| Crystal | Space group | Method | Remark | Density of states within about 0.4 eV of the Fermi level [states/eV per atom] |
|---|---|---|---|---|
| Ta3Nb3S4 | Amm2 | LDA | doubtful | 0.505 |